With RPBE on rescaled r2SCAN geometries, we obtain for N migration by the interstitial mechanism in PtAl2 (space group Fm-3m) (remark: not checked against measurements; the lowest interstitial has a host atom off its site, which may take a high barrier to reach; in the undisturbed crystal it would dissolve less, bind to vacancies much more strongly and perhaps move faster) a classical energy barrier to three-dimensional migration (no ZPE) of 1.07 eV and an activation energy for three-dimensional migration including r2SCAN zero-point energy of 1.05 eV.